Computed values

When CrNi5C2N2 (Cm) (at 3 GPa) is calculated with DFT (r2SCAN), the unit-cell edge length a is 9.513 Å, the unit-cell edge length b is 2.702 Å, the c-axis lattice parameter is 6.711 Å, the volumetric mass density is 7.676 g/cm3, the average nearest-neighbour interatomic distance is 1.930 Å and the smallest first-neighbour distance of nitrogen is 1.897 Å.
We ran DFT-PBEsol on elpasolite Br6Cs2NaY (Fm-3m) (+1.6% biaxial strain in the (001) plane) and found that its volumetric mass density is 3.930 g/cm3, its average nearest-neighbour interatomic distance is 3.012 Å, its smallest first-neighbour distance of cesium is 3.987 Å, its maximum first-shell bond length around cesium is 4.031 Å and its relative change in the (001) interplanar spacing is -0.664 %. As measured, Br6Cs2NaY (Fm-3m) has a density of 3.9 g/cm³ (Ce-doped).
We ran r2SCAN+D3(BJ) on ordered Sn0.75Si0.25SSe (P2/m) and found that its calculated band gap Eg is 0.97 eV.
We ran vdW-DF2 on Co2S (Cmcm) (at 4 GPa) and found that its electronic density of states near the Fermi level (within about 0.2 eV) is 1.158 states/eV per atom.
When NiSiV (Pnma) (+0.75% shear strain between [001] and [100]) is calculated with DFT-PBEsol, the electronic density of states near the Fermi level (within about 0.4 eV) is 0.798 states/eV per atom, the strain energy Es is 0.213 meV/atom and the shearing stress (τ) is 0.768 GPa.
When CoIr2Ti4 (R-3m) is calculated with DFT (r2SCAN), the V/N is 16.0 Å³/atom.
When ordered MgSe0.75S0.25 (P-43m) is calculated with DFT (r2SCAN), the V/N is 25.4 Å³/atom.
When COS (R3m) (at 2 GPa) is calculated with r2SCAN+D3(BJ), the V/N is 17.6 Å³/atom.